DFT results

gas-phase dissociative ionization e⁻ + Sn(OtBu)2 → Sn(OtBu)⁺ + OtBu + 2 e⁻ by r2SCAN-D4//ωB97X-D3(BJ) (remark: not checked against measurements) => thermochemical threshold energy at 0 K 9.70 eV
gas-phase dissociative ionization e⁻ + RhMe(CO) → RhMe + CO⁺ + 2 e⁻ by CCSD(T)//ωB97X-D3(BJ) (remark: not checked against measurements; some of this molecule's thresholds have a large triples correction; a ground state's spin is unsure) => thermochemical threshold energy at 0 K 16.17 eV
gas-phase ion-pair formation e⁻ + SiEtF → SiEt⁺ + F⁻ + e⁻ by CCSD(T)//ωB97X-D3(BJ) (remark: not checked against measurements) => thermochemical threshold energy at 0 K 9.78 eV
ion-pair production in the gas phase (e + ZnHBr → ZnH⁺ + Br⁻ + e) by ωB97M-V//ωB97X-D3(BJ) (remark: not checked against measurements) => thermochemical threshold energy at 0 K 8.60 eV
the gas-phase ion-pair formation e⁻ + AsH2(SiMe3) → AsH(SiMe3)⁺ (rearranged) + H⁻ + e⁻ by r2SCAN-D4//ωB97X-D3(BJ) (remark: not checked against measurements) => thermochemical threshold energy at 0 K 9.77 eV
the gas-phase dissociative ionization e⁻ + MoHF3 → MoHF2 + F⁺ + 2 e⁻ by PBE0-D3(BJ)//ωB97X-D3(BJ) (remark: not checked against measurements) => thermochemical threshold energy at 0 K 22.53 eV
Mo(CO)₄(N₂)⁻ formation through loss of neutral CO in DEA to gaseous Mo(CO)₅(N₂) by PBE0-D3(BJ)//ωB97X-D3(BJ) (remark: not checked against measurements) => thermochemical threshold energy at 0 K -0.16 eV
dissociative attachment process e + HO₂ → O + OH⁻ in the gas phase, parent molecule: hydroperoxyl radical by PBE0-D3(BJ)//ωB97X-D3(BJ) (remark: not checked against measurements) => thermochemical threshold energy at 0 K 1.31 eV
gas-phase dissociative ionization e⁻ + HfCl3(OMe) → HfCl2(OMe)⁺ + Cl + 2 e⁻ by r2SCAN-D4//ωB97X-D3(BJ) (remark: not checked against measurements) => thermochemical threshold energy at 0 K 12.42 eV
gas-phase dissociative ionization e⁻ + SnMe3Br → SnMe3 + Br⁺ + 2 e⁻ by B2GP-PLYP-D3(BJ)//ωB97X-D3(BJ) (remark: not checked against measurements) => thermochemical threshold energy at 0 K 15.39 eV
the gas-phase dissociative electron attachment e⁻ + InMe2(CF3) → InMe(CF3) + CH3⁻ by r2SCAN-D4//ωB97X-D3(BJ) (remark: not checked against measurements) => thermochemical threshold energy at 0 K 2.55 eV
gas-phase dissociative ionization e⁻ + GeMeF3 → GeMeF2⁺ + F + 2 e⁻ by r2SCAN-D4//ωB97X-D3(BJ) (remark: not checked against measurements) => thermochemical threshold energy at 0 K 13.78 eV
the gas-phase dissociative ionization e⁻ + GeMe3(SiH3) → GeMe3 + SiH3⁺ + 2 e⁻ by CCSD(T)//ωB97X-D3(BJ) (remark: not checked against measurements) => thermochemical threshold energy at 0 K 11.27 eV
gas-phase ionizing electron–MoH₂F₄ collision yielding H + MoHF₄⁺ + 2e with the ion in a rearranged structure by B2GP-PLYP-D3(BJ)//ωB97X-D3(BJ) (remark: not checked against measurements; lacks the spin-orbit correction) => thermochemical threshold energy at 0 K 10.86 eV
the gas-phase ion-pair formation e⁻ + HNMe2 → CH2NHMe⁺ + H⁻ + e⁻, parent molecule: dimethylamine by ωB97M-V//ωB97X-D3(BJ) (remark: not checked against measurements) => thermochemical threshold energy at 0 K 8.92 eV
loss of F⁻ from TiHF on gas-phase electron attachment to leave neutral TiH by CCSD(T)//ωB97X-D3(BJ) (remark: not checked against measurements) => thermochemical threshold energy at 0 K 3.14 eV